Nb3CoRu2Si3 [Amm2]; RPA@PBEsol (remark: doubtful: it includes the strain energy of another functional's geometry); energy of formation -0.62 eV per atom
TaWReS6 [Cm], sheet, 1 layer; DFT-LDA (remark: doubtful: it includes the strain energy of another functional's geometry); energy of formation -1.00 eV per atom
Bi5As3Te6 [Pm]; GGA-PBEsol; energy of formation -0.05 eV per atom
AlMg4Pd [I422]; MACE-MPA-0 (machine-learned potential); energy of formation -0.31 eV per atom